DFT results

An O atom (bonded to 2 In and 1 Ga; to 3 In and 1 Ga without the defect; 3.06 Å from the defect) at an O vacancy (charge 0; the missing O was bonded to 2 In and 1 Ga; nearest metals In at 1.7 Å, In at 1.8 Å, Ga at 2.2 Å, Ga at 2.9 Å and In at 3.4 Å) in InGaZnO4 in a low-density amorphous state at 5.24 g/cm³ was studied in HSE06 on r2SCAN geometries (remark: such values missed their lab check; a learned potential made the glass), where its ¹⁷O quadrupolar coupling constant C_Q equals 5.26 MHz.